{"formula": "Cu2IrBa", "sg": "R3m, No. 160", "xc": "r2SCAN", "reflection dip wavelength λ_dip [nm]": 610, "reflectivity at the dip wavelength [%]": 47}
{"formula": "Sn2InAgSr", "sg": "I-4m2, No. 119", "xc": "r2SCAN", "reflection dip wavelength λ_dip [nm]": 460, "reflectivity at the dip wavelength [%]": 54}